Simulation summary

crystal, symmetry, system, method, result
GaRh₃Mg₃, No. 107, (0 0 1)-oriented surface, r2SCAN meta-GGA, specific surface energy 0.52 J/m²
BaAl2Se4, Cccm, -, r2SCAN+rVV10, total magnetic moment per atom 0.00 μ_B/atom
CdAg₂SiSe₃S, No. 8, -, evGW0, computed E_gap 1.80 eV
Cu₃MnBr₆O₁₈, No. 2, -, r2SCAN meta-GGA, compression modulus 23 GPa
Au₃MgSr₃, No. 12, (2 0 1)-oriented surface, r2SCAN meta-GGA, work function 2.54 eV
Ag₃PS₄, No. 31, lithium interstitial, "r2SCAN, against HSE06's band edges", donor transition level below the conduction band minimum 0.32 eV; acceptor energy level E_A measured from the top of the valence band 1.92 eV; distance of the deepest charge transition level from the closer band edge 0.32 eV
Ta2MoIr, P42/mmc, (111) surface, r2SCAN meta-GGA, specific surface energy 2.99 J/m²
VBaTlO₄, No. 62, -, HSE06 hybrid DFT, computed minimum vertical gap between the valence and conduction bands 4.86 eV
CsSbTe₂, No. 166, -, r2SCAN+rVV10, ΔE_f -0.62 eV atom⁻¹
CaPd7Se16O40, P-1, -, HSE06+D3, total magnetic moment per atom 0.00 μ_B/atom
Be₂PN₃, No. 36, -, HSE06 hybrid DFT, computed E_gap 6.33 eV
SnBeAg₂Se₄, No. 121, missing silver atom, the study of a defect in DD-RSH-CAM (with r2SCAN+rVV10's lattice and size correction), defect acceptor ionization energy E_A − E_V from DD-RSH-CAM 0.28 eV; depth of the deepest CTL from the closest band edge (DD-RSH-CAM functional) 0.28 eV
Ti₂GeO₆, No. 162, -, r2SCAN meta-GGA, compression modulus 248 GPa
Sr4Nb5O15, C2/m, (111) surface, r2SCAN+rVV10, specific surface energy 1.33 J/m²
Fe₆SiB₂, No. 71, (1 1 1)-oriented surface, RPBE, E_ads(O) from RPBE -0.337 eV
ordered Sn₀.₇₅Ge₀.₂₅Te, No. 160, -, G₀W₀@r2SCAN (with r2SCAN's spin-orbit coupling added), "computed E_g^dir (G0W0+SOC) 0.22 eV; computed ΔE_g (direct minus fundamental, SOC-corrected G0W0) 0.00 eV"
scheelite ZrGeO₄, -, (0 0 1)-oriented surface, RPBE, E_ads(H) from RPBE 0.56 eV
Bi2CoFeO6, R3, -, HSE06 hybrid DFT, computed minimum vertical gap between the valence and conduction bands 3.06 eV
In₃Ni₂La₉, No. 164, -, r2SCAN meta-GGA, compression modulus 35 GPa
Ca₃SbBO₃, No. 194, oxygen self-interstitial, "the study of a defect (r2SCAN, against HSE06's band edges)", ΔH_f of the defect at E_F = E_VBM + E_g/2 in its most favorable growth limit 1.92 eV; interstitial formation energy at mid-gap (elemental reference) -2.18 eV
K₃SbSe₄, No. 161, -, G0W0 with spin-orbit coupling, computed E_gap 3.24 eV
NiAs-type PtBi, P63/mmc, (20-21) surface, r2SCAN+rVV10, specific surface energy 1.03 J/m²
Pt₂Zr₄N, No. 227, (1 0 0)-oriented surface, r2SCAN meta-GGA, specific surface energy 2.14 J/m²
Lu₃SbO₇, No. 63, face: (0 1 0), a search for surface states (r2SCAN), computed total extent of surface states into the band gap 0.67 eV; computed extension of filled surface states into the gap from the valence band edge 0.50 eV; computed in-gap extent of unoccupied surface states below the bulk CBM 0.16 eV